DFT results

Within PBE+D3, ordered Al0.75Ga0.25Sb (P-43m) is found to have a bulk elastic modulus of 53 GPa.
Within PBE, the (10-10) face of Sn3Cu2AuNi6 (P-3m1) (10.9 Å film) is found to have a density of states within about 0.2 eV of the Fermi energy of 0.620 states/eV per atom.
Within PBEsol, AlNb6Sb (Pm-3) (remark: doubtful) is found to have a density of states within about 0.4 eV of the Fermi energy of 1.046 states/eV per atom.
The (11-20) surface of ferroelectric LiNbO3 (R3c) (10.4 Å film) was studied in PBE, where its average nearest-neighbor distance equals 1.884 angstrom, its distance between the top and bottom atomic planes of the slab equals 9.801 angstrom and its shortest interatomic distance d_min equals 1.778 angstrom.
The (100) surface of orthorhombic PtSi (Pnma) (8.4 Å film) was studied in PBEsol, where its γ_surf equals 1.78 J/m².
Within PBEsol, Cd2PI (R3m) is found to have a bulk elastic modulus of 28 GPa.
Within LDA, a sheet of NbTaSe2Te2 (Cm) (1 layer) is found to have a density of states within about 0.2 eV of the Fermi energy of 0.857 states/eV per atom.
Mg3P2 (magnesium phosphide) (Pn-3m) was studied in HSE06@PBE, where its calculated band gap Eg equals 1.80 eV. Experiment gives Mg3P2 (Ia-3) a band gap of 1.6 eV (approximate value).